## gaseous MnCp2
ωB97X-D3(BJ) results
remark: a ground state's spin is unsure
dipole moment: 0.06 D

## gaseous Ni(tmeda)Cl2, tmeda: tetramethylethylenediamine
ωB97X-D3(BJ) results
dipole moment: 8.09 D

## gaseous InMe(NMe2)2, name: bis(dimethylamido)(methyl)indium
ωB97M-V without VV10//ωB97X-D3(BJ) results
dipole moment: 0.64 D

## gaseous HfCl(NH2)3
PBE0-D3(BJ) results
dipole moment: 2.72 D
HOMO energy: -7.42 eV
calculated HOMO-LUMO gap: 6.85 eV
zero-point energy: 197.5 kJ/mol
standard entropy at 298 K: 399 J/(mol K)
harmonic wavenumber of the strongest infrared band: 464 cm-1

## an isolated pair of neutral P and As atoms, lowest electronic state found, positive if the As end is positive
scalar-relativistic r2SCAN results
dipole moment (1.1 Å apart): 0.16 D
dipole moment (1.2 Å apart): -0.01 D
dipole moment (1.3 Å apart): -0.05 D
dipole moment (1.4 Å apart): -0.01 D
dipole moment (1.5 Å apart): 0.08 D
dipole moment (1.6 Å apart): 0.17 D

## gaseous GaC3H11OSi, the monomer of Ga2(OSiMe3)2H4, from the crystal with space group C2/c, 2 formula units per primitive cell, hypothetical packing copied from the Al analogue
rev-vdW-DF2 results
dipole moment: 0.85 D

## carbon–copper neutral-atom pair in isolation, lowest-energy state found, μ > 0 for Cu(δ+) polarity
scalar-relativistic r2SCAN results
dipole moment (1.5 Å apart): 2.62 D

## lithium–yttrium neutral-atom pair in isolation, lowest-energy state found, μ > 0 for Y(δ+) polarity
scalar-relativistic r2SCAN results
dipole moment (0.8 Å apart): 3.31 D
dipole moment (0.9 Å apart): 3.47 D
dipole moment (1 Å apart): 3.39 D
dipole moment (1.1 Å apart): 3.14 D
dipole moment (1.2 Å apart): 2.77 D
dipole moment (1.3 Å apart): 2.31 D